When PtCoO2 deposited on c-BN (001) is calculated with r²SCAN, the interfacial energy σ is -1.22 J m⁻². When the Pa-3 RuTe2 (111)/R3m ZrCl2 (0001) heterointerface is calculated with r2SCAN+rVV10 with HSE06 band edges, the VBM of RuTe2 relative to ZrCl2 is -0.73 eV and the CBM of RuTe2 relative to ZrCl2 is -1.40 eV.